DFT results

crystal & space group & theory & net magnetic moment μ [μ_B/atom] \\
\hline
KYW2O8 & C2/m & HSE06 & 0.0 \\
Sc2Cu2Zn15 & R-3m & r2SCAN & 0.0 \\
švenekite (CaH4As2O8) & - & r²SCAN+rVV10 & 0.0 \\
SnTe & Pnma & HSE06+D3 & 0.0 \\
La2PbO & R-3m & HSE06 & 0.0 \\
Hg5Se4S & R3m & r2SCAN & 0.0 \\
SbTe2S6 & C2/m & vdW-DF-cx & 0.0 \\
CdAs2 & I4122 & optB86b-vdW & 0.0 \\
CaGa2I6 & R3 & r²SCAN+rVV10 & 0.0 \\
Y2Ge2O7 & P43212 & r2SCAN & 0.0 \\
MgTaOs2 & Fm-3m & r2SCAN & 0.0 \\
Ta2Mo & I4/mmm & revTPSS & 0.0 \\
Ni6Rh7 & R-3m & r2SCAN & 0.8 \\
Lu2ZrN2 & Immm & r2SCAN & 0.0 \\
CsZnCl3 & C2/m & r²SCAN+rVV10 & 0.0 \\
laihunite (Fe3Si2O8) & - & r²SCAN+U & 0.0 \\